DFT results

PBE0-D3(BJ) gives gaseous GaH3(C2H4) a dipole moment μ of 2.34 D, a HOMO energy, E_HOMO of -8.03 eV, a calculated HOMO-LUMO energy gap of 7.03 eV, a zero point energy of 193.1 kJ/mol, a S°_298 of 320 J/(mol K) and a harmonic wavenumber of the strongest infrared band of 722 cm⁻¹.